Within r2SCAN+rVV10, TaW2Se2S4 (P3m1) is found to have a V/N of 20.0 Å^3/atom. Within r2SCAN+rVV10, CoPt2Se6 (C2/m) is found to have an electronic density of states N(EF) with SO coupling of 0.34 per eV per atom. Within r2SCAN+rVV10 shifted to the HSE06 gap, ZnPdBr6 (C2/m) is found to have a calculated optical absorption onset relative to Eg of 0.26 eV, a direct optical absorption onset E_onset at 10 μm⁻¹ of 1.64 eV, a linear absorption coefficient (direct transitions, 589 nm) of 39 per μm and a maximum theoretical PV efficiency for a 0.5-micrometer-thick absorber (direct absorption only) of 25.8 %. Within r2SCAN+U, LaVF5 (C2/c) is found to have a magnetic moment on the vanadium atom of 2.25 μ_B.